Simulation summary

orthorhombic NbCaNaKAs3 [Pnma] / r2SCAN meta-GGA / shear modulus: 18 GPa / Young's modulus: 47 GPa
triclinic W6ThLa3O24 [P1] / HSE06 hybrid DFT (remark: the magnetic order is undecided) / lead of parallel spins over the best other order: 7 meV per magnetic atom
cubic Ru4WSc2Lu [Fd-3m] / r2SCAN meta-GGA / volume: 16.3 Å³/atom
rhombohedral lanthanum oxide (La2O3) [R-3m] / a learned potential, on slabs that it relaxed and DFT didn't / mean surface energy of the equilibrium shape, from slabs that a learned potential relaxed and DFT didn't: 0.88 J/m² / share of the equilibrium shape on its main form of face, from slabs that a learned potential relaxed and DFT didn't: 50 % / flatness of the equilibrium shape, from slabs that a learned potential relaxed and DFT didn't: 2.23 / elongation of the equilibrium shape, from slabs that a learned potential relaxed and DFT didn't: 1 / sphericity of the equilibrium shape, from slabs that a learned potential relaxed and DFT didn't: 0.82
orthorhombic KSi3As3 [Pbam] / G0W0 from r2SCAN (with r2SCAN's spin-orbit coupling added) / theoretical least direct gap by G0W0 with spin-orbit coupling: 2.43 eV / theoretical excess of the least direct gap over the band gap by G0W0 with spin-orbit coupling: 0.04 eV
Ta2W2C3N [Cmm2] / r2SCAN meta-GGA / theoretical band gap: 0.00 eV
rhombohedral GaCd2Zr4N2 [R3m], (0001)-oriented surface / r2SCAN meta-GGA / surface energy: 0.87 J/m2
orthorhombic PdHoSb [Pnma] / HSE06 hybrid DFT (remark: 4f levels left out) / theoretical band gap: 0.00 eV
monoclinic MoBiO4Cl [P2_1/m] / r2SCAN+D4 / density: 5.97 g/cm³
orthorhombic AlSmBaO4 [P2_12_12_1] / HSE06 hybrid DFT (remark: 4f levels left out) / theoretical least direct gap: 5.83 eV
orthorhombic AlVGe [Fdd2] / r2SCAN+rVV10 / energy of formation: -0.27 eV/atom
SiBrCl [Cmcm] / r2SCAN+rVV10 / net moment: 0.00 μB/atom